SnZrS$_4$ [P2$_1$/m, no. 11], 2D form, 1 layer by HSE06+D3 => average nearest-neighbor distance 2.533 Å, out-of-plane distance between the outermost atoms 3.103 Å, unit-cell parameter a 3.648 Å, unit cell dimension b 12.73 Å
Ca$_2$SF$_2$ [P$\bar{3}$m1, no. 164], (10$\bar{1}$1)-oriented surface, 9.0 Å film by r2SCAN meta-GGA => average nearest-neighbor distance 2.303 Å, film thickness measured between the outermost atomic centers 7.712 Å, shortest interatomic distance d$_{min}$ 2.137 Å
WHfO$_4$ [Cmmm, no. 65], (100)-oriented surface, 10.2 Å film by r2SCAN meta-GGA => average nearest-neighbor distance 1.966 Å, film thickness measured between the outermost atomic centers 9.478 Å, shortest interatomic distance d$_{min}$ 1.888 Å
Rh2InSn, (100) film, about 9 Å thick ({110} on the underlying cubic axes), with Mg for the outermost In by DFT (PBEsol) => average nearest-neighbor distance 2.682 Å, out-of-plane distance between the outermost atoms 6.833 Å, nearest-neighbour separation between a substitutional atom and the host film 2.885 Å
Sr2YCu3O6 [P4/mmm], (101) surface, 7.1 Å film by r2SCAN meta-GGA => average nearest-neighbor distance 1.992 Å, film thickness measured between the outermost atomic centers 5.894 Å, shortest interatomic distance d$_{min}$ 1.771 Å
GaRu$_2$W [P4/mmm, no. 123], (110)-oriented surface, 6.3 Å film by r2SCAN meta-GGA => average nearest-neighbor distance 2.568 Å, film thickness measured between the outermost atomic centers 4.905 Å, shortest interatomic distance d$_{min}$ 2.537 Å
SnTiS$_3$Se [Imm2, no. 44], (110)-oriented surface, 15.1 Å film by r2SCAN meta-GGA => average nearest-neighbor distance 2.433 Å, film thickness measured between the outermost atomic centers 13.69 Å, shortest interatomic distance d$_{min}$ 2.273 Å
WO$_2$ (tungsten dioxide) [Fm$\bar{3}$m, no. 225], (110)-oriented surface, 6.9 Å film by r2SCAN meta-GGA => average nearest-neighbor distance 2.031 Å, film thickness measured between the outermost atomic centers 5.433 Å, shortest interatomic distance d$_{min}$ 2.002 Å
Ta2AuAl, (110) film, about 8 Å thick, with Sn for the outermost Al by DFT (PBEsol) => average nearest-neighbor distance 2.748 Å, out-of-plane distance between the outermost atoms 7.007 Å, nearest-neighbour separation between a substitutional atom and the host film 2.928 Å
MoLu$_2$O$_6$ [I$\bar{4}$2m, no. 121], (101)-oriented surface, 15.4 Å film by HSE06 hybrid DFT => average nearest-neighbor distance 1.936 Å, film thickness measured between the outermost atomic centers 14.32 Å, shortest interatomic distance d$_{min}$ 1.682 Å
Ag$_6$Sr$_2$Ba [P6/mmm, no. 191], (10$\bar{1}$0)-oriented surface, 21.4 Å film by r2SCAN meta-GGA => average nearest-neighbor distance 2.972 Å, film thickness measured between the outermost atomic centers 19.23 Å, shortest interatomic distance d$_{min}$ 2.728 Å
AgY$_3$Mg$_2$ [P4/mmm, no. 123], (110)-oriented surface, 5.2 Å film by r2SCAN meta-GGA => average nearest-neighbor distance 3.065 Å, film thickness measured between the outermost atomic centers 3.061 Å, shortest interatomic distance d$_{min}$ 2.927 Å
PtSSe [Cm, no. 8], 2D form, 2 layers by HSE06+D3 => average nearest-neighbor distance 2.408 Å, out-of-plane distance between the outermost atoms 8.222 Å, mean interlayer distance 5.398 Å
In [P63/m], (11-20) surface, 8.8 Å film by DFT (PBEsol) => average nearest-neighbor distance 3.062 Å, film thickness measured between the outermost atomic centers 7.939 Å, shortest interatomic distance d$_{min}$ 2.990 Å
antipolar orthorhombic zirconia, (010)-oriented surface, 10.0 Å film by HSE06 hybrid DFT => average nearest-neighbor distance 2.055 Å, film thickness measured between the outermost atomic centers 9.261 Å, shortest interatomic distance d$_{min}$ 1.966 Å
BiPd$_8$Pt$_2$ [C2/m, no. 12], (100)-oriented surface, 13.8 Å film by r2SCAN meta-GGA => average nearest-neighbor distance 2.710 Å, film thickness measured between the outermost atomic centers 12.82 Å, shortest interatomic distance d$_{min}$ 2.615 Å
KNa2P [Fm-3m], (110) surface, 5.1 Å film by HSE06 hybrid DFT => average nearest-neighbor distance 2.923 Å, film thickness measured between the outermost atomic centers 3.715 Å, shortest interatomic distance d$_{min}$ 2.821 Å
Sn$_3$Pd$_2$PtY$_3$ [P$\bar{6}$2m, no. 189], (10$\bar{1}$0)-oriented surface, 12.9 Å film by r2SCAN meta-GGA => average nearest-neighbor distance 2.823 Å, film thickness measured between the outermost atomic centers 11.34 Å, shortest interatomic distance d$_{min}$ 2.721 Å
AuCuZn2 [Pmmn], (100) surface, 8.8 Å film by r2SCAN meta-GGA => average nearest-neighbor distance 2.633 Å, film thickness measured between the outermost atomic centers 6.834 Å, shortest interatomic distance d$_{min}$ 2.613 Å
Y$_5$CS$_5$ [C2/m, no. 12], (100)-oriented surface, 5.7 Å film by r2SCAN meta-GGA => average nearest-neighbor distance 2.614 Å, film thickness measured between the outermost atomic centers 4.180 Å, shortest interatomic distance d$_{min}$ 2.474 Å
VMn2Ga [Fm-3m], (110) surface, 8.1 Å film by r2SCAN meta-GGA (remark: doubtful) => average nearest-neighbor distance 2.590 Å, film thickness measured between the outermost atomic centers 6.458 Å, shortest interatomic distance d$_{min}$ 2.559 Å
Pt2ZnGe2, (11-20) film, about 9 Å thick (on the ordered crystal's own axes), with Ni for the outermost Pt by DFT (PBEsol) => average nearest-neighbor distance 2.436 Å, out-of-plane distance between the outermost atoms 6.405 Å, nearest-neighbour separation between a substitutional atom and the host film 2.355 Å
AgMgCl$_3$ [P2$_1$/m, no. 11], (010)-oriented surface, 13.0 Å film by DFT (PBEsol) => average nearest-neighbor distance 2.418 Å, film thickness measured between the outermost atomic centers 11.92 Å, shortest interatomic distance d$_{min}$ 2.319 Å
InSbTe$_2$ [R$\bar{3}$m, no. 166], (10$\bar{1}$0)-oriented surface, 6.4 Å film by DFT (PBEsol) => average nearest-neighbor distance 2.928 Å, film thickness measured between the outermost atomic centers 7.132 Å, shortest interatomic distance d$_{min}$ 2.714 Å